DFT results

6-layer MoS$_{2}$ in AbA BcB AbA CaC AbA BcB stacking (sites lettered from the bottom, anions in capitals) was studied in rev-vdW-DF2 with spin-orbit coupling (remark: not checked against measurements), where its V_2 − V_1 (mean electrostatic potential at each layer's atoms, layers numbered from the bottom) equals -51.3 mV, its V_3 − V_2 (mean electrostatic potential at each layer's atoms, layers numbered from the bottom) equals 61.7 mV, its V_4 − V_3 (mean electrostatic potential at each layer's atoms, layers numbered from the bottom) equals 62.2 mV, its V_5 − V_4 (mean electrostatic potential at each layer's atoms, layers numbered from the bottom) equals -62.3 mV and its V_6 − V_5 (mean electrostatic potential at each layer's atoms, layers numbered from the bottom) equals -71.6 mV.